{"formula": "Ga3AlAs4", "sg": "Amm2", "case": "+6.75% shear strain between [100] and [010]", "xc": "HSE06", "calculated smallest direct gap [eV]": 1.147, "measured": "Ga0.75Al0.25As (alloy, F-43m): band gap 1.81 eV (film, 300 K, direct, reflectivity)"}
{"formula": "Mg2AsCl", "sg": "#160", "case": "+1.5% biaxial strain in the (0001) plane", "xc": "HSE06", "calculated smallest direct gap [eV]": 0.673}
{"formula": "Si3Ge3N8", "sg": "Pm", "xc": "r2SCAN", "calculated smallest direct gap [eV]": 3.715}
{"formula": "potassium bismuth hafnium oxide (KBiHf2O6)", "sg": "#121", "xc": "r2SCAN", "calculated smallest direct gap [eV]": 2.895}
{"formula": "CSiO4", "sg": "#216", "xc": "PBE", "calculated smallest direct gap [eV]": 6.042}
{"formula": "AlGa5P6", "sg": "Cm", "case": "-1% biaxial strain in the (100) plane", "xc": "AM05", "calculated smallest direct gap [eV]": 1.642}
{"formula": "SnSi3Ge4", "sg": "I-42m", "xc": "PBE", "calculated smallest direct gap [eV]": 0.458}
{"formula": "scandium indium gallium sulfide (Sc2InGaS6)", "sg": "#146", "xc": "PBEsol", "calculated smallest direct gap [eV]": 1.036}
{"formula": "W4S5Se3", "sg": "Pm", "case": "Pm order with 25% unlike pairs", "xc": "r²SCAN0", "calculated smallest direct gap [eV]": 2.674}
{"formula": "InGaPAs", "sg": "#160", "case": "-1% biaxial strain in the (0001) plane", "xc": "GLLB-SC", "calculated smallest direct gap [eV]": 0.676}
{"formula": "TiS2", "case": "sheet", "xc": "PBEsol", "calculated smallest direct gap [eV]": 1.004}
{"formula": "rock-salt LiCl", "sg": "#225", "case": "-1% biaxial strain in the (001) plane", "xc": "GW (G₀W₀@LDA)", "calculated smallest direct gap [eV]": 9.240, "measured": "unstrained LiCl (NaCl structure, Fm-3m): band gap 9.4 eV"}
{"formula": "Cd3MgS3Se", "sg": "#160", "xc": "PBEsol+U", "calculated smallest direct gap [eV]": 1.349}
{"formula": "Al3BN4", "sg": "#6", "case": "at 8 GPa", "xc": "GW (G₀W₀@PBEsol)", "calculated smallest direct gap [eV]": 6.074}
{"formula": "Ta3NbO10", "sg": "Pm", "xc": "HSE06@PBE", "calculated smallest direct gap [eV]": 4.228}
{"formula": "Cd4SSeTe2", "sg": "#6", "xc": "HSE06", "calculated smallest direct gap [eV]": 0.694}
{"formula": "ZrGeO4", "sg": "I-4m2", "xc": "GW (G₀W₀@PBEsol)", "calculated smallest direct gap [eV]": 4.904}
{"formula": "Zn2SeTe", "sg": "#160", "xc": "HSE06@PBE", "calculated smallest direct gap [eV]": 1.258, "measured": "ZnSe0.5Te0.5 (alloy, F-43m): band gap 2.12 eV"}
{"formula": "Co3InSnS2", "sg": "R-3m", "xc": "HSE06", "calculated smallest direct gap [eV]": 0.990}
{"formula": "strontium zirconium oxide (SrZrO3)", "sg": "#221", "case": "on the lattice of SrTiO3", "xc": "r²SCAN0", "calculated smallest direct gap [eV]": 6.464}
{"formula": "HfTeO4", "sg": "#65", "xc": "RPBE", "calculated smallest direct gap [eV]": 1.810}
{"formula": "PCl3", "sg": "#148", "case": "at 1 GPa", "xc": "GW (G₀W₀@PBE)", "calculated smallest direct gap [eV]": 6.253}
{"formula": "rubidium platinum sulfide (Rb2PtS2)", "sg": "#71", "case": "+3% biaxial strain in the (001) plane", "xc": "HSE06@PBE", "calculated smallest direct gap [eV]": 2.688}
{"formula": "Pb3HfTi2O9", "sg": "Cmmm", "xc": "HSE06", "calculated smallest direct gap [eV]": 3.354}